DFT results

With HSE06 with spin–orbit coupling, we obtain for electron transport in ordered Sn₀.₂Ge₀.₈Te₀.₈Se₀.₂ (R3m, rhombohedral) a highest power factor over relaxation time (300 K) of 19 ×10¹⁰ W/(m K² s), a highest power factor over relaxation time (600 K) of 69 ×10¹⁰ W/(m K² s) and a highest power factor over relaxation time (900 K) of 140 ×10¹⁰ W/(m K² s).
Calculations on electron transport in CdS (P6₃mc, hexagonal) with r2SCAN with spin–orbit coupling yield a highest power factor over relaxation time (900 K) of 7.9 ×10¹⁰ W/(m K² s).
With HSE06 with spin–orbit coupling, we obtain for holes in Ge3As2Se6 (R-3m) a highest power factor over relaxation time (300 K) of 19 ×10¹⁰ W/(m K² s), a highest power factor over relaxation time (600 K) of 47 ×10¹⁰ W/(m K² s) and a highest power factor over relaxation time (900 K) of 66 ×10¹⁰ W/(m K² s).
With r2SCAN with spin–orbit coupling, we obtain for electron transport in TiSnF₆ (C2/c, monoclinic) (remark: The electrons are so heavy that they may hop rather than move in bands, which the calculation assumes) a highest power factor over relaxation time (900 K) of 3.5 ×10¹⁰ W/(m K² s).